Formula	Case	Theory	Remark	Result
W (110), bare	reaction Hf(NEtMe)4 → C12H31HfN4* + H* (by C-H scission; Hf(NEtMe)4 = tetrakis(ethylmethylamido)hafnium) at a full inhibitor layer of aniline (bound by aniline → C6H6N* + ½ H2; 2.0 per nm²), less one molecule per cell,, 1.48 nm² surface unit cell	r2SCAN+rVV10	not checked against measurements; an unconfirmed saddle	transition-state energy relative to the separated reactants -1.78 eV; ΔE‡ (from the adsorbed state) 0.31 eV; TS energy on the inhibited surface relative to that on the uninhibited surface, each at its best site 1.63 eV
OH-terminated amorphous SiO2 (4.1 OH nm⁻²)	reaction [C8H11O2Si]* + Mo(CO)6 → [C8H11O2Si]Mo(CO)5* + CO at a full inhibitor layer of trimethoxy(phenyl)silane (bound by SiPh(OMe)3 + H* → SiC8H11O2* + CH4O; 2.1 per nm²), 1.45 nm² surface unit cell	r2SCAN+rVV10	not checked against measurements; one patch of a glass that a learned potential made; the slab has a lower form	transition-state energy relative to the separated reactants 0.63 eV; ΔE‡ (from the adsorbed state) 1.26 eV; reaction energy to the adsorbed products, relative to the separated reactants 0.15 eV; overall reaction energy, separated reactants to separated products 0.40 eV
amorphous Al2O3 surface with 7.2 F atoms per nm²	reaction F* + aniline → NHPh* + HF, 1.11 nm² surface unit cell	HSE06-D3(BJ)//r2SCAN+rVV10	r2SCAN+rVV10 missed its lab check on barriers; one patch of a glass that a learned potential made; the slab has a lower form	transition-state energy relative to the separated reactants 0.13 eV
a-Si3N4 with 4.3 NH2/nm² and 4.3 NH/nm²	reaction N-H* + Ru(tmm)(CO)3 → N-Ru(CO)3(tmm·H)* (Ru(tmm)(CO)3 = tricarbonyl(trimethylenemethane)ruthenium) at a full inhibitor layer of pivalic acid (bound by tBuCOOH + NH2* → C5H9O2* + NH3; 3.4 per nm²), less one molecule per cell,, 1.16 nm² surface unit cell	optB88-vdW//r2SCAN+rVV10	not checked against measurements; from a constrained structure, not a true saddle; its edge-sharing tetrahedra may be unusually reactive; one patch of a glass that a learned potential made; the slab has a lower form	transition-state energy relative to the separated reactants 1.32 eV; ΔE‡ (from the adsorbed state) 2.29 eV; TS energy on the inhibited surface relative to that on the uninhibited surface, each at its best site 1.19 eV
Ru (0001), bare	reaction MoCl5 → MoCl4* + Cl* at a full inhibitor layer of acetic acid (bound by AcOH → C2H3O2* + ½ H2; 7.6 per nm²), 1.57 nm² surface unit cell	r2SCAN+rVV10	not checked against measurements; the inhibitors move aside, over an unknown barrier	transition-state energy relative to the separated reactants 0.56 eV; TS energy on the inhibited surface relative to that on the uninhibited surface, each at its best site 6.38 eV
OH-terminated amorphous HfO2 (6.7 OH nm⁻²)	reaction Hf(NEtMe)4 → HfC12H32N4(H)* (in which the surface's O-H bond parts, with what it took from the surface in brackets; Hf(NEtMe)4 = tetrakis(ethylmethylamido)hafnium) at a full inhibitor layer of aniline (bound by aniline + OH* → C6H6N* + H2O; 4.2 per nm²), 1.19 nm² surface unit cell	rev-vdW-DF2//r2SCAN+rVV10	not checked against measurements; a surface atom is drawn up, over an unknown barrier; an unconfirmed saddle; one patch of a glass that a learned potential made	transition-state energy relative to the separated reactants 1.30 eV; TS energy on the inhibited surface relative to that on the uninhibited surface, each at its best site 2.53 eV